Computed values

NbTe3 [Cmcm] / DFT (r2SCAN) / resistivity rise at 300 K 0.35 % per K / resistivity at 77 K 11 μΩ cm / resistivity of 8nm wire along best of three axes at 300 K 36 μΩ cm / current weighted mean free path at 300 K 4.5 nm / Drude lifetime at 300 K 8.8 fs / electronic thermal conductivity by Wiedemann Franz at 300 K 12 W/(m K)
MnCN2 [R-3m], at 300 K / DFT (r2SCAN) / lattice thermal conductivity 9.4 W/(m K) / isotopically pure lattice thermal conductivity 9.4 W/(m K) / lattice thermal conductivity in 100 nm grains 7.0 W/(m K) / lattice thermal diffusivity 3.8 mm²/s / isochoric heat capacity 2.50 MJ/(m³ K) / heat capacity weighted anharmonic linewidth percent of frequency 2.5
Ca6Se5 [C2/m] / r²SCAN+rVV10 / rms displacement along one axis at 0 K (Ca) 0.053 Å / rms displacement along one axis at 0 K (Se) 0.043 Å
Nb4VS8 [P6_3/mmc, No. 194] / DFT (r2SCAN) / highest mode slope 4.2 cm-1/GPa / highest mode Gruneisen parameter 0.86 / least Gruneisen parameter of modes from 50 cm-1 0.3 / bulk modulus 85 GPa
C6H4Ag2N4 [P21/c], holes / r²SCAN + SOC / Seebeck coefficient at 900 K (doping 1e+18 per cm³) 814 μV/K / Seebeck coefficient at 900 K (doping 1e+19 per cm³) 616 μV/K / Seebeck coefficient at 900 K (doping 1e+20 per cm³) 418 μV/K / Seebeck coefficient at 900 K (doping 1e+21 per cm³) 229 μV/K
HfZr2Pd4As4 [Pm, No. 6], hole transport / HSE06 + SOC / highest power factor over relaxation time (300 K) 2.6 ×10¹⁰ W/(m K² s) / highest power factor over relaxation time (600 K) 4.3 ×10¹⁰ W/(m K² s) / highest power factor over relaxation time (900 K) 4.9 ×10¹⁰ W/(m K² s)
Ag3TaSe2S2 [Cmm2], at 300 K / r²SCAN+rVV10 / frequency below which heat is carried (50%) 20 cm-1 / frequency below which heat is carried (90%) 46 cm-1
C4H12N12Na2O6 [C2/m, No. 12], hole transport / r²SCAN + SOC (remark: The holes are so heavy that they may hop rather than move in bands, which the calculation assumes) / Seebeck coefficient at 900 K (doping 1e+18 per cm³) 742 μV/K / Seebeck coefficient at 900 K (doping 1e+19 per cm³) 543 μV/K / Seebeck coefficient at 900 K (doping 1e+20 per cm³) 344 μV/K / Seebeck coefficient at 900 K (doping 1e+21 per cm³) 134 μV/K